According to HSE06 ΔSCF on r2SCAN+rVV10 geometries, a surface Y atom (bonded to 5 O, and to O of the adsorbate; 1.5 Å below the adsorbate-free surface's top heavy atom; one of 3 alike) beside the adsorbed product of the step OH* + MeSO3H → O3SMe* + H2O on hydroxylated bixbyite Y2O3(111), with 3.1 bridging OH per nm² (coverage 0.52 per nm²) (remark: its lab check passed, but had no case like this; its calibration, in a metal, may not carry over; the product may have lower forms; less sure for a transition metal in a compound) has an Y 3d5/2 binding energy (referenced to the vacuum level of the adsorbate-free surface, calibrated to one measured line) of 160.25 eV.